DFT results

rVV10 predicts that C$_{6}$H$_{6}$S$_{6}$ [P2$_{1}$/c] has a direction-averaged hole mass m$_{h}$ (harmonic mean) of 3.497 m_e.
PBEsol gives RhAgRb$_{2}$F$_{6}$ [Fm$\bar{3}$m] (remark: doubtful) a direction-averaged hole mass m$_{h}$ (harmonic mean) of 6.779 m_e.
BEEF-vdW gives C12H36Cl12O6S6Tc3 [P-1] (at 3 GPa) (remark: doubtful) a direction-averaged hole mass m$_{h}$ (harmonic mean) of 5.835 m_e.
r2SCAN gives Sc$_{4}$AlN$_{5}$ [I4/m] a direction-averaged hole mass m$_{h}$ (harmonic mean) of 0.385 m_e, a G$_{H}$ of 163.7 GPa, a Young's modulus (Voigt–Reuss–Hill average) of 392.9 GPa, an elastic stiffness constant C$_{11}$ of 422.1 GPa and an elastic stiffness constant C$_{12}$ of 119.8 GPa.
LDA gives C4H10Se [P1] a direction-averaged hole mass m$_{h}$ (harmonic mean) of 3.622 m_e.
PBEsol predicts that BiYO$_{2}$Se [Cmcm] (under biaxial strain of +2.4% in the (100) plane, other dimensions fixed) has a direction-averaged hole mass m$_{h}$ (harmonic mean) of 0.575 m_e, a total energy per atom referenced to zero strain of 11.52 meV/atom and an average in-plane stress (σ$_{xx}$ + σ$_{yy}$)/2 (tensile > 0) of 4.136 GPa.
LAK gives ZrHf$_{3}$O$_{8}$ [I$\bar{4}$2m] (-2% isotropic strain within the (001) plane) (remark: doubtful) a direction-averaged hole mass m$_{h}$ (harmonic mean) of 1.259 m_e.
AM05 gives RbMg4Sb3 [P4/mmm] (-0.5% uniaxial strain along [001]) a direction-averaged hole mass m$_{h}$ (harmonic mean) of 0.537 m_e, a total energy per atom referenced to zero strain of 0.072 meV/atom and a uniaxial stress (tension positive) of -0.137 GPa.